Computed values

When CaH2F4 (space group Fddd) is calculated with DFT (r2SCAN), the formation energy per atom is -2.80 eV atom⁻¹.
When Ga2SrTe4 (space group I422) is calculated with r2SCAN and r2SCAN+rVV10 (remark: signs depend on the cell's orientation), the clamped-ion electro-optic coefficient r41 is 0.00 pm/V.
When the oxygen 1s core state in MgSb2O6 (space group P42/mnm) is calculated with hybrid DFT (HSE06), the binding energy relative to the valence band maximum is 527.24 eV.
We ran r2SCAN+U on NiLaO2 (space group P4/mmm) and found that its averaged La self-IFC is 127 N/m, its averaged Ni self-IFC is 180 N/m and its averaged O self-IFC is 128 N/m.